MgNb2O6 [P2_12_12, No. 18]
functional: DFT (PBEsol)
hole conductivity effective mass (directional harmonic mean): 2.604 m_0
total energy with respect to the Pbcn-ordered phase: 37.88 meV atom⁻¹